Calculated properties

rev-vdW-DF2 gives N adlayer on the Ir(100) surface (1.19 nm² cell) (remark: the surface itself rearranges) a mean formation energy per adsorbate (8.4 per nm², against N2(g)) of -0.02 eV, a mean formation energy per adsorbate (10.1 per nm², against N2(g)) of 0.11 eV, a mean formation energy per adsorbate (11.8 per nm², against N2(g)) of 0.23 eV and a mean formation energy per adsorbate (13.4 per nm², against N2(g)) of 0.31 eV.
RPBE on rescaled r²SCAN geometries gives a freestanding [100]-oriented nanowire, 1.32 nm in diameter, of ZrSi₂ [Cmcm] (30 atoms per repeat, as Zr10Si20) (remark: this method missed its lab check on elements' work functions; partly reconstructed from the ideal cut) a work function of 4.09 eV.
ωB97M-V//r²SCAN+rVV10 predicts that the reaction O-AlMe2* + O3 → O-AlMe(OOOMe)* (oxidant's insertion; following O-H* + AlMe3 → O-AlMe2* + CH4; the grafted Al is bonded to one O and one OH of the surface) on α-cristobalite SiO₂(101) with 4.9 single Si-OH groups per nm² (1.63 nm² cell) (remark: not checked against measurements; the surface has already gained unpaired spins) has an adsorption energy before reaction (negative if bound) of -0.50 eV.
DD-r²SCAN predicts that Mg on Ga's site next to a vacancy of Ga in β-Ga2O3 [C2/m] (on the Ga site with 4 O neighbours at a mean 1.84 Å and the Ga site with 6 O neighbours at a mean 2.00 Å, net spin 2 μB at charge -2 and 1 μB at charge -3, in a metastable form at charge -3) (remark: the pair isn't bound at some charges; its two charges lie on unlike sites) has a mass-weighted displacement ΔQ between the charge states (-2/-3) of 2.43 amu^½ Å and a largest displacement of an atom between the charge states (-2/-3) of 0.17 Å.
r²SCAN-D4//ωB97X-D3(BJ) predicts that the gas-phase ligand-exchange reaction Rh(CH₂CHCH₂)(CO)₂ + In(CH₃)₃ → Rh(CH₃)(CO)₂ + In(CH₂CHCH₂)(CH₃)₂ (remark: not checked against measurements; the saddle lies below the separated products) has an activation enthalpy at 298 K (from separated reactants, singlet path) of 27.5 kJ/mol.
r²SCAN on HSE06 geometries predicts that interstitial Au in wurtzite GaN [P63mc] (charge 0, spin 1/2, about C1 symmetry, nucleus: Au with 2 N at 1.99 to 2.04 Å and 5 Ga at 2.29 to 2.69 Å, part of the defect, 2.29 Å from the atom with the most spin) (remark: transition-metal guests' couplings missed their lab check) has an isotropic ¹⁹⁷Au hyperfine coupling a of 14.5 MHz and an axial ¹⁹⁷Au hyperfine coupling b (A∥ = a + 2b) of 0.70 MHz.
HSE06 ΔSCF on r²SCAN+rVV10 geometries gives a C atom (in a molecule with no bond to the surface; bonded to N and 2 C; C-N 1.37 Å, C-C 1.40 to 1.41 Å) of intact adsorbed benzotriazole on OH/H-terminated Si(100)-(2×1) (one of each per dimer, all OH on the same side of the dimer row) (coverage 0.85 per nm²) (remark: not checked against measurements; the surface is metastable, as it has a lower form) a core-level C 1s binding-energy shift (relative to C bonded to N and 2 C in gaseous benzotriazole, 1.38, 1.40 and 1.41 Å from its heavy neighbours) of -0.43 eV.
LAK on r²SCAN geometries gives an O atom (bonded to 2 In and 2 Zn; 2.53 Å from the defect) at an O vacancy holding one H (charge -1; as H on metal; the missing O was bonded to 3 In and 1 Zn; nearest metals Zn at 1.7 Å, In at 1.9 Å, In at 2.7 Å, Zn at 3.1 Å and In at 3.2 Å) in non-crystalline In–Ga–Zn oxide with [In]:[Ga]:[Zn] = 5:1:6 (remark: such values missed their lab check; a learned potential made the glass; metals trap two of the electrons, and in HSE06 such forms are almost never as stable as charge +1) a quadrupole coupling C_Q of ¹⁷O of 2.23 MHz.
DD-RSH-CAM gives In-site Cu in cubic InP [F-43m] (remark: a charge may not be stable; this method missed its lab check on levels) an emission width at 300 K (hole capture at charge -2) of 0.24 eV.
optB88-vdW//rev-vdW-DF2 predicts that SiH₃CH₃* dissociation into SiH₂CH₃* and H* on Si-terminated Mo₃Si(110) with 8.9 preadsorbed Cl atoms per nm² (1.35 nm² cell) (remark: not checked against measurements; the layer rearranges into a higher form than its reference, and a lower one may exist) has a reaction energy (each species adsorbed separately) of 0.70 eV.
RPBE//rev-vdW-DF2 predicts that the reaction AlH(CH3)2* → Al(CH3)2* + H* on Al/Sc-terminated Al3Sc(111) precovered with 8.6 CH3 per nm² (1.16 nm² cell) has an activation barrier from the adsorbed reactant of 1.46 eV, a reverse activation barrier from the separately adsorbed products of 1.08 eV and an energy of the transition state relative to the gas-phase reactant of 1.49 eV.
PBE0-D3(BJ) on a saddle from the learned potential OrbMol-v2 gives the gas-phase reaction Mo(N(CH3)2)4 + cyclo[NHSiH2NHSiH2] → Mo(NHSiH2NHSiH2N(CH3)2)(N(CH3)2)3 (second reactant: a molecular model of a silazane ring of two Si; surface modeled: silicon nitride) (remark: not checked against measurements; DFT didn't confirm this saddle; a structure keeps a stray imaginary mode) a transition-state electronic energy relative to the separated reactants (singlet path, step 2 of 2) of -49.2 kJ/mol.
DFT (r2SCAN) gives vacancy-assisted vanadium migration in TaN [P-62m] (on Ta's site, paired with a vacancy of Ta) (remark: not checked against measurements; activation energies built on it missed their lab check) a migration barrier (within the (001) plane) of 3.93 eV, a upper bound on the migration barrier (in all three dimensions) of 4.78 eV and a top of the highest hop in which the guest moves (above the lowest guest-vacancy pair) of 2.53 eV.
rev-vdW-DF2 predicts that an ordered monolayer of the thiol C11H22S (R-SH → RS* + H*, R = undec-10-enyl, H* on a surface anion) on adsorbate-free monoclinic ZrO₂(-111) surface (4.51 molecules per nm², 2 per cell) (remark: this kind of calculation missed its lab check; such changes were mostly too negative; protons moved, so the layer isn't quite the equation's product) has a change in work function on coating (the step in the vacuum level, with no band bending) of -0.35 eV.
DD-PBE0 predicts that hydrogen-occupied oxygen vacancy (one H) in a-In-Sn-Zn-O, metal atomic ratio In:Sn:Zn = 4:1:1 (mean over sites, Fermi level at the conduction band minimum, against ½O2 and ½H2) (remark: a learned potential made the glass; not checked against measurements) has a formation energy (charge +1) of 2.78 eV.
HISS gives a C self-interstitial in cubic diamond (C) (net spin 1 μB at charge +1 and 0 μB at charge 0) (remark: the spin is unsure; may be a broken-symmetry spin state; other motions may carry the capture; such barriers missed their lab check, and real ones can be far lower) a Marcus capture barrier (hole capture at charge 0) of 1.88 eV.